Simulation summary

PBE run on WMoSe4, sheet, +2.4% biaxial strain in its plane finished: VBM depth below vacuum = 5.30 eV